Simulation summary

Q: What does detailed balance with unit sticking on rev-vdW-DF2 give for CH3CHO adsorbed on Mo(110) (remark: this method missed its lab check on binding energies)?
A: The log₁₀ of the desorption rate coefficient in s⁻¹ at 200 °C is -4.5, the log₁₀ of the desorption rate coefficient in s⁻¹ at 300 °C is -0.7 and the log₁₀ of the desorption rate coefficient in s⁻¹ at 400 °C is 2.0.

Q: What does detailed balance with unit sticking on RPBE//rev-vdW-DF2 give for the CH3NCH2–MoSi2(110) adsorption system (tetragonal substrate, molybdenum/silicon surface termination) (remark: the same calculation in rev-vdW-DF2 missed its lab check on binding energies)?
A: The log₁₀ of the desorption rate coefficient in s⁻¹ at 200 °C is 8.0, the log₁₀ of the desorption rate coefficient in s⁻¹ at 300 °C is 9.8 and the log₁₀ of the desorption rate coefficient in s⁻¹ at 400 °C is 11.0.